First-principles data

As dangling bond (back-bonded to two Ga and one In) with added F near the Al₂O₃/In₀.₅Ga₀.₅As(110) interface, depth 1.0 Å in In₀.₅Ga₀.₅As, interface 2 = lower (110) In₀.₅Ga₀.₅As face meeting Al₂O₃ by TASK (remark: one site in one model; shallow levels aren't counted; a lower structure may be missing; the passivant also bonds to other atoms; the passivant doesn't stay bonded at the defect; the defect moves or rebonds away from this site) → thermodynamically stable charge state for EF at the In₀.₅Ga₀.₅As valence band maximum 0.00 e, most stable defect charge when the Fermi energy is at the bottom of the In₀.₅Ga₀.₅As conduction band -2 e
(CH₃)₃CN* → CH₃C(CH₂)(CH₃)N* + H* on the Si-terminated tetragonal WSi₂(112) surface by rev-vdW-DF2 (remark: not checked against measurements) → reaction energy with each species adsorbed separately -0.52 eV
AlN₂Ti (I4₁/amd, No. 141), sodium substitutional on aluminum, ordered phase of the alloy by r²SCAN (remark: not checked against measurements) → Na impurity formation energy, referenced to bulk Na and bulk Al 1.34 eV
cyclo[C(CHC)CHCHCHCH] adsorbed on Mo(110) by r²SCAN+rVV10//rev-vdW-DF2 (remark: the same calculation in rev-vdW-DF2 missed its lab check) → formation energy ΔEf with respect to gaseous CH₄ and H₂ 6.03 eV
a-InGaZnO (In:Ga:Zn = 1:1:2), O atom (bonded to 1 In, 1 Ga and 2 Zn; to 2 In and 2 Zn without the defect; 2.46 Å from the defect) at interstitial H (charge -1; as H on metal; nearest metals In at 1.8 Å, In at 1.9 Å, Zn at 2.2 Å, Zn at 2.9 Å and Zn at 3.2 Å) by r²SCAN (remark: not checked against measurements; a learned potential made the glass; usually not the lowest form at this charge; includes a lasting rearrangement of the glass; without the cell's charged background, about 0.2 eV higher per unit of positive charge; with the core hole its sign may differ) → O 1s binding energy shift in the initial-state approximation, relative to the O mean in the pristine film -0.14 eV, initial-state O 1s core-level shift (CLS) from the same atom's binding energy in the pristine structure -0.18 eV
amorphous indium zinc oxide with an atomic In:Zn ratio of 5:1, In atom (bonded to 6 O at 2.11 to 2.50 Å), defect-free quenched configuration #2 by HSE06 on r²SCAN geometries (remark: such values missed their lab check, which had only other elements; a learned potential made the glass; the sign means little, as η is near 1) → ¹¹⁵In quadrupolar coupling constant C_Q -291 MHz
amorphous InGaZnO4 of low density (4.75 g/cm³), Ga atom (bonded to 5 O; 3.21 Å from the defect) at an O vacancy (charge +2; the missing O was bonded to 2 In and 1 Zn; nearest metals In at 2.2 Å, Zn at 2.3 Å, In at 2.4 Å, Ga at 3.2 Å and In at 3.5 Å) by LAK on r²SCAN geometries (remark: such values missed their lab check; a learned potential made the glass; includes a lasting rearrangement of the glass) → ⁷¹Ga quadrupolar coupling constant C_Q 10.9 MHz
CH₃C(C)CHC(C)CH* + O* → CH₃C(C)CHC(C)C* + OH* step on the (0001) surface of Ru by r²SCAN+rVV10//rev-vdW-DF2 (remark: not checked against measurements) → reaction energy with each species adsorbed separately 0.77 eV
titanium(III) nitride (TiN) (Fm3̄m, No. 225), uniaxial tension along [100] superimposed on a constant hydrostatic pressure of 4 GPa, other stress components relaxed, stress and strain relative to the hydrostatic state by r²SCAN (remark: past the first instability in r2SCAN) → deformation enthalpy at 10% elongation 121.8 meV per atom, deformation enthalpy at 12.5% elongation 172.5 meV per atom, deformation enthalpy at 15% elongation 224.6 meV per atom, deformation enthalpy at 17.5% elongation 276.4 meV per atom, deformation enthalpy at 20% elongation 326.5 meV per atom
unimolecular decomposition of the isolated Mo(CO)₂(NO) cation to Mo(CO)(NO) + CO⁺ by ωB97M-V//ωB97X-D3(BJ) (remark: not checked against measurements; a ground state's spin is unsure) → dissociation energy at 0 K 9.15 eV
the reaction AlH3* → AlH2* + H* on Al/Co-terminated CoAl(110) by rev-vdW-DF2 (remark: this method missed its lab check) → transition-state energy relative to the adsorbed reactant 0.01 eV, transition-state level on the energy profile, with the gas-phase reactant as zero -3.62 eV
C (Fd-3m), under a constant hydrostatic pressure of 4 GPa, in tension along [100], other stresses relaxed, stress and strain counted from the hydrostatic state by r²SCAN → smallest Christoffel matrix eigenvalue ρv² over all directions at 20% tensile strain 199.7 GPa, smallest Christoffel matrix eigenvalue ρv² over all directions at 27.5% tensile strain 68.6 GPa, smallest Christoffel matrix eigenvalue ρv² over all directions at 30% tensile strain 29.4 GPa
O₄₇W₁₇ (P2/m, No. 10) by rev-vdW-DF2 (remark: open d shells are described poorly without a U) → d_min(O-O) 2.357 Å, minimum O-W distance 1.813 Å, d_min(W-W) 3.286 Å
amorphous-phase Zn₂SiO₄, reaction Si-O + HF → Si-F + H-O of one molecule with one Si-O bond, for one 1.6 Å Si–O bond chosen for a low-energy transition state, attacked Si bonded to 4 O, leaving O bonded to 1 Si and 1 Zn with a bond angle of 109° by transition-state theory on r²SCAN+rVV10 (remark: not checked against measurements; a learned potential made the glass; other bonds change too; the search is unsure in glasses with a metal; rough, as the saddle's unstable mode wasn't resolved; a higher saddle may lie on the way; no tunnelling or back reaction) → log₁₀ k_eff (effective rate per bond in s⁻¹, equilibrium with 1 bar gas, 400 °C) 8.1, log₁₀ k_eff (effective rate per bond in s⁻¹, equilibrium with 1 bar gas, 900 °C) 7.5
free pair of neutral helium and antimony atoms, zero of energy at infinitely separated atoms, lowest electronic state obtained by scalar-relativistic r²SCAN (remark: not checked against measurements) → interatomic potential at 1.4 Å 5.146 eV, interatomic potential at 1.5 Å 3.870 eV, interatomic potential at 1.6 Å 3.062 eV, interatomic potential at 1.8 Å 2.219 eV, interatomic potential at 2 Å 1.424 eV, interatomic potential at 2.2 Å 0.827 eV
WF6 adsorbed on W(110) by r²SCAN+rVV10//rev-vdW-DF2 (remark: the same calculation in rev-vdW-DF2 missed its lab check on binding energies; an adsorbed state has a lower form, perhaps behind a barrier; some starts fell apart, so it may be short-lived) → free energy of adsorption with harmonic vibrational contributions at 200 °C and 10 Pa -0.48 eV, free energy of adsorption with harmonic vibrational contributions at 300 °C and 10 Pa -0.26 eV, free energy of adsorption with harmonic vibrational contributions at 400 °C and 10 Pa -0.03 eV